DFT results

We ran r²SCAN+rVV10 on C16H17BrClNO2 in P-1 and found that its nearest-neighbour bond length d(C–Br) is 1.91 Å.